Simulation summary

| formula | system | theory | remark | initial-state O 1s binding-energy shift (relative to its element's mean in the defect-free film) [eV] | initial-state O 1s binding-energy shift (relative to the same atom without the defect) [eV] |
|---|---|---|---|---|---|
| a-InGaZnO₄ obtained at a quenching rate of 270 K ps⁻¹ | O atom (bonded to 2 Ga and 1 Zn; 3.80 Å from the defect) at interstitial H (charge -1; as a hydroxyl; nearest metals Zn at 2.5 Å, In at 2.5 Å, In at 2.7 Å, Zn at 2.7 Å and Zn at 2.8 Å) | DFT (r2SCAN) | not checked against measurements; a learned potential made the glass; the structure isn't a minimum in HSE06; it may ionize in a larger cell; metals trap two of the electrons, and in HSE06 such forms are almost never as stable as charge +1; includes a lasting rearrangement of the glass; without the cell's charged background, about 0.2 eV higher per unit of positive charge; with the core hole its sign may differ | -0.59 | -0.01 |